Simulation summary

Ag₂HfS₂Se (space group C2/m); PET-OMAD-S (machine-learned potential); formation energy from the elements: -0.73 eV atom⁻¹